DFT results

| crystal | system | theory | remark | axial hyperfine parameter b of ⁹¹Zr (defined by A∥ = a + 2b) [MHz] |
|---|---|---|---|---|
| monoclinic ZrO2 | Ta_Zr center, charge 0, spin 1/2, about C1 symmetry, nucleus: Zr with 7 O at 2.05 to 2.28 Å, 3.44 Å from the atom with the most spin | HSE06 | hardly checked against measurements for such a metal; the isotropic part lacks core polarization | 0.65 |